diamond cubic Si in Fd-3m, Bi on Si's site next to interstitial Si, in its lowest form at each charge
functional: DD-r2SCAN
charge-state +1 relaxation volume, Fermi level pinned to the valence band edge: 25.8 Å^3
charge-state +1 relaxation volume, Fermi level pinned to the conduction band edge: 23.1 Å^3
(dE_f/dε_∥)_min over orientations, (001) biaxial strain, tension positive, q = +1, EF = E_VBM: -202 meV/%
max. slope of formation energy vs. (001) biaxial tensile strain across orientational variants of the defect, q = +1, EF = VBM: -202 meV/%
minimum ∂E_form/∂ε over orientations, uniaxial tension along [110] with lateral relaxation, charge state +1, Fermi level at Ev: -127 meV/%
maximum strain derivative of the defect formation energy over orientations, uniaxial tension along [110], charge state +1, Fermi level at the VBM: -62 meV/%

Ga1 N1, Fe(Ga)-Zn(Ga), ground-state configuration in each charge state
functional: DFT-HSE06
remark: not checked against measurements
charge-state -1 relaxation volume, Fermi level pinned to the valence band edge: 2.9 Å^3
charge-state -1 relaxation volume, Fermi level pinned to the conduction band edge: -3.2 Å^3
strain derivative of the defect formation energy, dE_f/dε, for biaxial tension in the (001) plane, q = -1, EF at the VBM: -40 meV/%
formation energy change per unit tensile strain under [100] uniaxial stress, q = -1, EF at the valence band maximum: -14 meV/%

β-Ga2O3 in C2/m, no. 12, N(O)-Zn(Ga), ground-state configuration in each charge state
functional: DFT-r2SCAN
remark: not checked against measurements
V_rel (q = 0): 5.8 Å^3
dE_f/dε for biaxial strain in the (001) plane, tension positive, q = 0: -212 meV/%
dE_f/dε (uniaxial stress ∥ [100], tensile ε > 0, q = 0): -111 meV/%

Al1 As1, O(As)-V(Al), ground-state configuration in each charge state
functional: DD-r2SCAN
remark: the spin is unsure; not checked against measurements
V_rel (q = 0): -30.0 Å^3
dE_f/dε for biaxial strain in the (001) plane, tension positive, q = 0: 153 meV/%
strain derivative of the defect formation energy for uniaxial stress along [110] (tensile strain positive), charge state 0, minimum over defect orientations: 17 meV/%
maximum ∂E_form/∂ε over orientations, uniaxial tension along [110] with lateral relaxation, charge state 0: 134 meV/%

wurtzite AlN in P63mc, B on Al's site next to Be on Al's site, in its lowest form at each charge
functional: DFT-HSE06
remark: not checked against measurements
charge-state -1 relaxation volume, Fermi level pinned to the valence band edge: -13.9 Å^3
charge-state -1 relaxation volume, Fermi level pinned to the conduction band edge: -20.9 Å^3
strain derivative of the defect formation energy, dE_f/dε, for biaxial tension in the (001) plane, q = -1, EF at the VBM: 169 meV/%
minimum ∂E_form/∂ε over orientations, uniaxial tension along [100] with lateral relaxation, charge state -1, Fermi level at Ev: 52 meV/%
maximum strain derivative of the defect formation energy over orientations, uniaxial tension along [100], charge state -1, Fermi level at the VBM: 69 meV/%

MgO in Fm-3m, F on O's site next to a vacancy of O, in the lowest form on its migration path
functional: DFT-r2SCAN
remark: the pair may not be bound; an unsure charge correction; not checked against measurements
charge-state +3 relaxation volume, Fermi level pinned to the valence band edge: 10.6 Å^3
charge-state +3 relaxation volume, Fermi level pinned to the conduction band edge: 40.0 Å^3

alpha-Al2O3 in R-3c, C on O's site next to N on O's site, in its lowest form at each charge
functional: DFT-HSE06
remark: not checked against measurements
V_rel (q = 0): 6.6 Å^3

C in Fd-3m, O on C's site next to a vacancy of C, in its lowest form at each charge
functional: DFT-HSE06
remark: the spin is unsure
charge-state -1 relaxation volume, Fermi level pinned to the valence band edge: 2.3 Å^3
charge-state -1 relaxation volume, Fermi level pinned to the conduction band edge: 1.4 Å^3
(dE_f/dε_∥)_min over orientations, (001) biaxial strain, tension positive, q = -1, EF = E_VBM: -163 meV/%
max. slope of formation energy vs. (001) biaxial tensile strain across orientational variants of the defect, q = -1, EF = VBM: -24 meV/%
minimum ∂E_form/∂ε over orientations, uniaxial tension along [110] with lateral relaxation, charge state -1, Fermi level at Ev: -129 meV/%
maximum strain derivative of the defect formation energy over orientations, uniaxial tension along [110], charge state -1, Fermi level at the VBM: 73 meV/%

Hf1 O4 Zr1 in Pc, no. 7, Mg(Hf)-Ta(Hf), chemically ordered alloy, most stable configuration at every charge state
functional: DFT-HSE06
remark: not checked against measurements
charge-state -1 relaxation volume, Fermi level pinned to the valence band edge: -1.8 Å^3
charge-state -1 relaxation volume, Fermi level pinned to the conduction band edge: -3.5 Å^3
strain derivative of the defect formation energy, dE_f/dε, for biaxial tension in the (001) plane, q = -1, EF at the VBM: 49 meV/%
formation energy change per unit tensile strain under [100] uniaxial stress, q = -1, EF at the valence band maximum: 25 meV/%

CuAu-type InGaAs2, point defect Br(i), ordered phase of the alloy, lowest-energy point on the hopping path
functional: DFT-HSE06
remark: a rival form or path lies close; not checked against measurements
charge-state +1 relaxation volume, Fermi level pinned to the valence band edge: 30.3 Å^3
charge-state +1 relaxation volume, Fermi level pinned to the conduction band edge: 46.9 Å^3

4H-SiC, O(C)-Sc(Si), ground-state configuration in each charge state
functional: DFT-r2SCAN
remark: not checked against measurements
charge-state +1 relaxation volume, Fermi level pinned to the valence band edge: 6.3 Å^3
charge-state +1 relaxation volume, Fermi level pinned to the conduction band edge: 6.7 Å^3
strain derivative of the defect formation energy, dE_f/dε, for biaxial tension in the (001) plane, q = +1, EF at the VBM: -262 meV/%
minimum ∂E_form/∂ε over orientations, uniaxial tension along [100] with lateral relaxation, charge state +1, Fermi level at Ev: -123 meV/%
maximum strain derivative of the defect formation energy over orientations, uniaxial tension along [100], charge state +1, Fermi level at the VBM: -67 meV/%

CaF2 in Fm-3m, interstitial In, in the lowest form on its migration path
functional: DFT-r2SCAN
remark: depends on the cell's size; a rival form or path lies close; not checked against measurements
charge-state +1 relaxation volume, Fermi level pinned to the valence band edge: 31.0 Å^3
charge-state +1 relaxation volume, Fermi level pinned to the conduction band edge: 41.7 Å^3

ZrSiO4 in I41/amd, interstitial B, in the lowest form on its migration path
functional: DFT-r2SCAN
remark: a rival form or path lies close; not checked against measurements
charge-state -1 relaxation volume, Fermi level pinned to the valence band edge: 14.1 Å^3
charge-state -1 relaxation volume, Fermi level pinned to the conduction band edge: 9.7 Å^3

In1 P1, point defect Os(In), ground-state configuration in each charge state
functional: DFT-r2SCAN
charge-state +1 relaxation volume, Fermi level pinned to the valence band edge: -14.7 Å^3
charge-state +1 relaxation volume, Fermi level pinned to the conduction band edge: -1.0 Å^3
strain derivative of the defect formation energy, dE_f/dε, for biaxial tension in the (001) plane, q = +1, EF at the VBM: 57 meV/%
formation energy change per unit tensile strain under [110] uniaxial stress, q = +1, EF at the valence band maximum: 28 meV/%

As1 Ga1, point defect Pd(Ga), ground-state configuration in each charge state
functional: DFT-HSE06
remark: the spin is unsure
charge-state +1 relaxation volume, Fermi level pinned to the valence band edge: 0.1 Å^3
charge-state +1 relaxation volume, Fermi level pinned to the conduction band edge: 18.8 Å^3
(dE_f/dε_∥)_min over orientations, (001) biaxial strain, tension positive, q = +1, EF = E_VBM: -62 meV/%
max. slope of formation energy vs. (001) biaxial tensile strain across orientational variants of the defect, q = +1, EF = VBM: 30 meV/%
minimum ∂E_form/∂ε over orientations, uniaxial tension along [110] with lateral relaxation, charge state +1, Fermi level at Ev: -30 meV/%
maximum strain derivative of the defect formation energy over orientations, uniaxial tension along [110], charge state +1, Fermi level at the VBM: 15 meV/%

cubic Y2O3 in Ia-3, Hf on Y's site next to a vacancy of O, in its lowest form at each charge
functional: DFT-HSE06
remark: not checked against measurements
charge-state +1 relaxation volume, Fermi level pinned to the valence band edge: -6.3 Å^3
charge-state +1 relaxation volume, Fermi level pinned to the conduction band edge: -1.6 Å^3
(dE_f/dε_∥)_min over orientations, (001) biaxial strain, tension positive, q = +1, EF = E_VBM: 54 meV/%
max. slope of formation energy vs. (001) biaxial tensile strain across orientational variants of the defect, q = +1, EF = VBM: 65 meV/%
minimum ∂E_form/∂ε over orientations, uniaxial tension along [110] with lateral relaxation, charge state +1, Fermi level at Ev: 0 meV/%
maximum strain derivative of the defect formation energy over orientations, uniaxial tension along [110], charge state +1, Fermi level at the VBM: 44 meV/%